Formula & System & Functional & Ionization energy [eV] \\
\hline
calcium fluoride & (111) slab, ca. 9 Å thick & DFT-HSE06 & 9.66 \\